Crystal, Space group, Theory, Magnetic moment [μB per atom]
Re2Se3Te, "P3m1, #156", WC, 0.00